[binary-encounter-Bethe (BEB) theory on G0W0 levels//ωB97X-D3(BJ)] gaseous LaEt3, name: triethyllanthanum (remark: not checked against measurements): total electron-impact ionization cross section at 8 eV = 0.307 Å², total electron-impact ionization cross section at 10 eV = 1.95 Å², total electron-impact ionization cross section at 12 eV = 3.42 Å², total electron-impact ionization cross section at 15 eV = 6.60 Å², total electron-impact ionization cross section at 20 eV = 12.4 Å², total electron-impact ionization cross section at 30 eV = 20.2 Å²